Computed values

CuBS2 (space group P21)
functional: DFT (PBEsol)
hole mass (harmonic mean over directions): 1.396 m_e
shear modulus (Hill average): 39.91 GPa
Young's modulus (Hill average): 101.2 GPa
Poisson's ratio (Hill average): 0.268
longitudinal speed of sound in a polycrystal: 5.764 km/s

Sc4Se3Te3 (space group R-3m, No. 166), ε_biax = -0.75% in the (0001) plane
functional: r2SCAN+D3(BJ)
volume: 26.6 Å³ per atom